First-principles data

crystal, symmetry, system, theory, N(E) within ~0.4 eV of E_F [states/eV per atom]
Ca₂Rh₃Pt, R3̄m, "strontium dopant on a calcium site, 1 in 8", MS0, 0.738